Calculated properties

Within HSE06 hybrid DFT, W2FePt9 (space group P4/mmm) is found to have a density of states within about 0.4 eV of the Fermi level of 0.534 states/eV per atom, a spin polarisation near the Fermi level of -71.30 % and a largest spin moment on one atom of 3.707 μB.